DFT results

Q: What does r2SCAN meta-GGA give for Mo2GaC MAX phase [P63/mmc] (+1% biaxial strain in the (0001) plane)?
A: The DOS near EF (about ±0.2 eV) is 0.545 states/eV per atom, the energy relative to the unstrained structure is 1.622 meV/atom and the mean in-plane stress σ∥ (positive = tensile) is 2.039 GPa.

Task: estimate the r2SCAN meta-GGA result for Hf2ZrTiN4 [Pmmm].
Answer: DOS near EF (about ±0.2 eV) 0.353 states/eV per atom

Q: What does optB88-vdW give for InPt4Cd3 [I4/mmm]?
A: The DOS near EF (about ±0.2 eV) is 0.263 states/eV per atom.

Task: estimate the vdW-DF-cx result for Ti2Ag [I4/mmm].
Answer: DOS near EF (about ±0.2 eV) 0.623 states/eV per atom, average Fermi velocity 3.508 10⁵ m/s, free-carrier plasma energy averaged over all directions 3.916 eV, ħω_p,ab 3.560 eV, c-axis unscreened plasma energy 4.544 eV and direction-averaged ρλ 14.35 10⁻¹⁶ Ω m²

Q: What does SCAN+rVV10 give for YCuIn [P63/mmc] (on the lattice of ScCuIn)?
A: The DOS near EF (about ±0.2 eV) is 0.504 states/eV per atom.

Q: What does r²SCAN-L give for GaAuBi2 [R3m] (at 3 GPa)?
A: The DOS near EF (about ±0.2 eV) is 0.477 states/eV per atom and the average Fermi velocity is 6.250 10⁵ m/s.

Task: estimate the WC result for BaRu [P63/mmc].
Answer: DOS near EF (about ±0.2 eV) 1.609 states/eV per atom and average Fermi velocity 3.159 10⁵ m/s

Q: What does DFT (PBEsol) give for ZrTa2CN2 [I4mm] (remark: doubtful: this method may have relaxed the cell to another structure than the given one)?
A: The DOS near EF (about ±0.2 eV) is 0.382 states/eV per atom, the free-carrier plasma energy averaged over all directions is 8.270 eV, the c-axis unscreened plasma energy is 6.047 eV, the direction-averaged ρλ is 6.415 10⁻¹⁶ Ω m² and the ρ × λ parallel to the c axis is 9.500 10⁻¹⁶ Ω m².